PBE run on SbAlPAs [Pmm2] finished: min. optical phonon freq. at Γ (imag. as negative) = 91.14 cm-1
PBEsol run on Cu3AgCl4 [P-43m] finished: min. optical phonon freq. at Γ (imag. as negative) = 29.75 cm-1